Simulation summary

| Formula | Symmetry | Method | ΔHf [eV/atom] |
|---|---|---|---|
| monoclinic CrInBr6 | C2 | r2SCAN+U+rVV10 | -0.99 |